Simulation summary

Within DFT (r2SCAN), the BiZrY(100) surface in P4/nmm (thickness t = 8.6 Å) is found to have a vacuum work function of 3.7 eV.
Within DFT-LDA, a (001) surface slab of In2Zr (~14 Å thick) is found to have a vacuum work function of 4.1 eV.
Within DFT (r2SCAN), a (100) surface slab of Ga2AuPdCa (~8 Å thick, indexed on the ordered crystal's axes, outermost Au replaced by Ag) is found to have a vacuum work function of 3.9 eV.
Within r²SCAN+SOC, the CsCl-type CdLu(110) surface (thickness t = 15.3 Å) is found to have a vacuum work function of 3.9 eV.
Within HSE12s, the AlAuMgCa(110) surface in C2/m (thickness t = 8.1 Å) is found to have a vacuum work function of 3.9 eV.
A freestanding sheet of Hf4S5SeTe2 in Pm (2-layer slab) was studied in DFT-LDA (remark: doubtful), where its vacuum work function equals 5.2 eV.
The (10-10) surface of Mg4Rh2Ag3 in P-3m1 (3.8 Å film) was studied in DFT-LDA (remark: doubtful), where its vacuum work function equals 3.3 eV.
Within DFT (r2SCAN), the Ag3IrY4(110) surface in P4/mmm (thickness t = 7.4 Å) is found to have a vacuum work function of 3.3 eV.
Within hybrid DFT (HSE06), the Pt2FeZr5(010) surface in Pbam (thickness t = 10.3 Å) is found to have a vacuum work function of 3.5 eV.
the IrB(010) surface in Pnma (thickness t = 5.7 Å) was studied in hybrid DFT (HSE06), where its vacuum work function equals 5.2 eV.
Within DFT (PBEsol), a (001) film of Y2C (about 8 Å thick, with Sc for the outermost Y) is found to have a vacuum work function of 2.9 eV.
Within DFT (r2SCAN), the Ga2ZrHf(110) surface in I4_1md (thickness t = 8.1 Å) is found to have a vacuum work function of 4.4 eV.
Within hybrid DFT (HSE06), the BiZnBaSb(100) surface in I4/mmm (thickness t = 11.3 Å) is found to have a vacuum work function of 3.8 eV.
Within DFT (r2SCAN), the (100) surface of CaIrSn in P4/nmm (6.6 Å film) is found to have a vacuum work function of 3.4 eV.
the hexagonal Fe3Ge(10-10) surface (thickness t = 13.1 Å) was studied in DFT (PBEsol), where its vacuum work function equals 4.7 eV.
the AuKRbAs(110) surface in Ama2 (thickness t = 7.3 Å) was studied in DFT (PBEsol), where its vacuum work function equals 2.5 eV.
the Ir3Ti2Ca(110) surface in P4/mmm (thickness t = 8.6 Å) was studied in hybrid DFT (HSE06), where its vacuum work function equals 4.0 eV.
Within hybrid DFT (HSE06), the Nb9Ta2(001) surface in C2/m (thickness t = 18.6 Å) is found to have a vacuum work function of 3.8 eV.
The (0001) surface of Fe2Co3 in R-3m (4.0 Å film) was studied in hybrid DFT (HSE06), where its vacuum work function equals 4.0 eV.
The (001) surface of Ru5PdGa6 in Immm (12.7 Å film) was studied in HSE12s, where its vacuum work function equals 4.8 eV.
Within DFT (PBEsol), the IrLaCa2(010) surface in Pnma (thickness t = 14.4 Å) is found to have a vacuum work function of 2.6 eV.
Within WC, a (110) film of GaGe2Bi (about 8 Å thick) is found to have a vacuum work function of 4.3 eV.
the Ag2Te3(001) surface in Immm (thickness t = 14.9 Å) was studied in HISS, where its vacuum work function equals 5.3 eV.
the InCu2Sc2(100) surface in P4/mbm (thickness t = 14.3 Å) was studied in optB86b-vdW, where its vacuum work function equals 3.6 eV.